First-principles data

InSnRbBr4Cl2 in C2, no. 5 / HISS / orientationally averaged effective hole mass (harmonic average): 4.364 mₑ / largest normal-mode wavenumber at the simulation cell's Brillouin-zone center: 236.5 cm-1
SnZnTi2 in P4/mmm, no. 123 / r²SCAN / electron-phonon resistivity at 300 K: 38.0 μΩ cm
CaCo2SiGa in I4mm, no. 107, at the lattice parameters of CaCo2SiSb / r²SCAN (remark: without LO-TO splitting) / ω_max(Γ): 395 cm-1
AlZn2AgS4 in I-42m, no. 121 / r²SCAN / mean atomic volume: 20.4 Å^3/atom
Cu2BaGeS3Se in P1, no. 1 / r2SCAN+D3(BJ) / electron band mass: 0.44 mₑ
CdHg5S4Te2 in P3m1, +3% uniaxial strain along [11-20] / PBEsol / mean atomic volume: 28.3 Å^3/atom
Sn4Ga2Au2SrBa in Amm2, no. 38 / PBEsol (remark: doubtful) / density of electronic states g(E) within roughly 0.2 eV on either side of the Fermi level: 0.367 states/eV per atom
Co2FeSi in Fm-3m, +2.25% biaxial strain in the (001) plane, other dimensions held / r²SCAN / mean distance to the closest neighbouring atom: 2.461 Å / shortest bond length from Si to its first coordination sphere: 2.461 Å / maximum first-shell bond length around silicon: 2.461 Å
InCuIrZr in F-43m, no. 216 / rSCAN / formation enthalpy: -0.50 eV atom⁻¹
InCu2Sn3 in P-6m2, no. 187, at the lattice parameters of Ag3Cu2In / HSE06 / density of electronic states g(E) within roughly 0.2 eV on either side of the Fermi level: 0.350 states/eV per atom
TiHf2Mg in P4/mmm, no. 123 / RPA@r2SCAN / formation enthalpy: 0.06 eV atom⁻¹
Ti4S2Se5Te in P3m1, no. 156 / rVV10 (remark: without LO-TO splitting) / ω_max(Γ): 325 cm-1